First-principles data

Calculations on triiron carbide [Pnma] (-2.4% biaxial strain in the (001) plane) with DFT-r2SCAN yield a net spin moment of 1.57 μ_B/atom. As measured, unstrained Fe3C (cementite, Pnma) has a saturation moment per atom of 1.2 μB (291 K, average per Fe atom at 18 C).

With LDA (VWN), we obtain for GeBi2Sb2S7 [P3m1] an electron band mass of 0.20 m_0.

Calculations on the lithium carbide Li2C3 [C2/m] with PBE+D3(BJ) yield a ρ_calc of 1.815 g/cm³, a mean nearest-neighbour distance of 1.697 Å, an a-axis length of 5.385 Å, a unit-cell edge length b of 12.63 Å, a c lattice constant of 3.326 Å and a β (conventional cell) of 126.2 °.

Calculations on Hg2Zn5S6Te [R3m] (-2% biaxial strain in the (0001) plane) with DFT-PBEsol yield an elastic strain energy of 7.461 meV per atom and a mean in-plane normal stress in the tension-positive convention of -2.433 GPa.